Computed values

* O3* dissociation to O2* + O* at the (100) surface of iridium: harmonic transition-state theory on RPBE//rev-vdW-DF2 (remark: it probably has a faster way to split; no saddle, as the path falls straight to the products; a reactant or product has no intact minimum) log10 of the backward rate constant in s⁻¹ (300 °C, per site at unit coverages) -8.4
* the reaction HCOOH* → HCO* + OH* on Ru(10-15) precovered with 1.2 dmbd per nm², 1.69 nm² cell, dmbd: 2,3-dimethylbutadiene: harmonic transition-state theory on r2SCAN+rVV10//rev-vdW-DF2 (remark: the same calculation in rev-vdW-DF2 missed its lab check on clean surfaces' barriers) log10 of the backward rate constant in s⁻¹ (300 °C, per site at unit coverages) -2.5